Ga₄NiCuS₈ in P-4 / r2SCAN meta-GGA / volume: 20.2 Å³ per atom
RhOs₂Pa₃P₃ in P3m1 / r2SCAN meta-GGA / net moment: 0.00 μB per atom
Ta₂Mn₂KN₅ in Cmc2₁ / r2SCAN+rVV10 / largest atomic moment: 3.86 μB / magnetisation: 0.00 T / lead of parallel spins over the best other order: -143 meV per magnetic atom
GaCuI₄ in I-42m / HSE06 hybrid DFT / theoretical band gap: 2.64 eV